{"formula": "ScAlTeO6", "sg": "P-31c", "case": "point defect Al_Sc", "xc": "r²SCAN with HSE06 band edges", "remark": "further charges may be stable", "(+/0) defect level above the top of the valence band [eV]": 1.00, "donor ionization energy (+/0) [eV]": 4.29}
{"formula": "La2MgZnSe5(100)", "sg": "Cmc2_1", "case": "top layer La2MgZnSe5, then La2MgZnSe5", "xc": "r2SCAN meta-GGA", "surface energy per unit area [J/m2]": 0.92}
{"formula": "Ti2Si2O7(001)", "sg": "C2/m", "case": "top layer Si, then O, from the bulk band edges", "xc": "r²SCAN+U", "CBM depth below vacuum [eV]": 3.16}
{"formula": "BaCu2GeS4", "sg": "P3_121", "case": "point defect Cu_Ba", "xc": "HSE06 hybrid DFT", "(-/3-) defect level above the top of the valence band [eV]": 2.31, "(-/3-) defect level below the bottom of the conduction band [eV]": 0.08}
{"formula": "MgZn3O4", "sg": "Pmn2_1", "case": "point defect Cr_Mg", "xc": "r²SCAN with HSE06 band edges", "remark": "further charges may be stable", "unpaired electron count at charge +2": 2, "unpaired electron count at charge +1": 3}
{"formula": "Ge5AsTe4", "sg": "I4/mmm", "case": "(110) surface, ending in Ge5AsTe4 over Ge5AsTe4", "xc": "r²SCAN+rVV10", "work function φ [eV]": 4.72}
{"formula": "tetragonal diiron boride", "case": "dilute point defect Zr_Fe", "xc": "r2SCAN meta-GGA", "solution energy at the solubility limit [eV]": 3.17, "volume change [Å³ per solute atom]": 10.3, "μ_solute [Bohr magnetons]": -0.2}
{"formula": "CsEuBr3", "sg": "Pnma", "case": "(010) surface, ending in half a plane of CsBr over Br, from the bulk band edges", "xc": "r²SCAN+rVV10", "ionisation energy [eV]": 2.73}
{"formula": "CaGa2As2(10-10)", "sg": "P6_3/mmc", "case": "top layer Ga (out of GaAs), then As (out of GaAs) and Ca, from the bulk band edges", "xc": "HSE06 hybrid DFT", "CBM depth below vacuum [eV]": 2.43}
{"formula": "alpha-V2O5", "sg": "Pmmn", "case": "F on O's site, site 4e at 0.25 0.1 0.49", "xc": "r²SCAN+rVV10 with HSE06 band edges", "emission linewidth at 300 K for hole capture by the 0 charge state [eV]": 0.40}
{"formula": "BaSe2O5", "sg": "P21/c", "case": "(010) surface, ending in O over Ba, from the bulk band edges", "xc": "HSE06 hybrid DFT", "ionisation energy [eV]": 6.96}
{"formula": "kesterite copper zinc germanium sulfide", "case": "point defect Al_Zn, at the allowed chemical potentials that minimize its formation energy", "xc": "r²SCAN with HSE06 band edges", "E_form at the VBM (q = +1) [eV]": -0.42}
{"formula": "CoNbO4", "sg": "C2/m", "xc": "r²SCAN+U", "enthalpy of formation [eV atom⁻¹]": -2.21}
{"formula": "gallium nitride (GaN)", "case": "N_i-N_i complex", "xc": "HSE06 hybrid DFT", "remark": "shallow levels aren't counted", "most positive stable net charge [e]": 2, "lowest stable q [e]": 0}
{"formula": "InIrCl6", "sg": "C2", "xc": "r²SCAN+rVV10", "depth of the monolayer conduction band minimum below the vacuum level [eV]": 4.01, "out-of-plane distance between a layer's outermost nuclei [Å]": 2.72, "layer-to-layer distance in the crystal [Å]": 5.74, "distance of closest approach between atoms of different layers [Å]": 3.56}
{"formula": "CaAuSn(101)", "sg": "Imm2", "case": "top layer Ca, then 2 Sn and, on the other side, top layer Ca, then 2 Au", "xc": "r2SCAN meta-GGA", "γ_avg [J/m2]": 1.03, "mean tensile surface stress averaged over in-plane directions [N/m]": 0.3}
{"formula": "B20 PdGa(110)", "case": "top layer Ga, then PdGa", "xc": "r2SCAN meta-GGA", "shift of the outer Ga atoms toward the vacuum, relative to the slab midplane [Å]": -0.08}
{"formula": "AgPbAsS3", "sg": "P21/c", "case": "S vacancy, site 4e at 0.28 0.05 0.16, in the growth that favours it most", "xc": "r²SCAN with HSE06 band edges", "remark": "further charges may be stable", "E_form at the VBM (q = +2) [eV]": -0.53, "E_form at the VBM (q = +1) [eV]": 0.44, "E_form at the VBM (q = 0) [eV]": 1.08}
{"formula": "Y4C2Te", "sg": "R-3m", "xc": "r²SCAN+rVV10", "net spin moment [μB per atom]": 0.04}
{"formula": "Ca11Al14O32", "sg": "C2", "case": "Cl on O's site, site 4c at 0.22 0.3 0.63", "xc": "r²SCAN with HSE06 band edges", "remark": "further charges may be stable", "emission linewidth at 300 K for hole capture by the -1 charge state [eV]": 0.70}
{"formula": "Zn2SeS", "sg": "R3m", "case": "point defect F_S, at the allowed chemical potentials that minimize its formation energy", "xc": "r²SCAN with HSE06 band edges", "E_form at the VBM (q = +1) [eV]": -0.26, "E_form at the VBM (q = -1) [eV]": 3.70}
{"formula": "BaCu2Si(0001)", "sg": "R-3m", "case": "top layer a half-occupied layer of Ba, then Cu", "xc": "r2SCAN meta-GGA", "shift of the outer Ba atoms toward the vacuum, relative to the slab midplane [Å]": -0.25}
{"formula": "CdIn4As4S", "sg": "R3m", "case": "point defect C_As, 3a site (0, 0, 0.75), most favorable growth conditions for the defect", "xc": "r²SCAN+rVV10 with HSE06 band edges", "E_form at the VBM (q = 0) [eV]": 2.43, "E_form at the VBM (q = -1) [eV]": 2.47}
{"formula": "Nb3Te2Se2", "sg": "P63/m", "case": "random alloy", "xc": "r²SCAN+rVV10", "enthalpy of formation [eV atom⁻¹]": -0.77}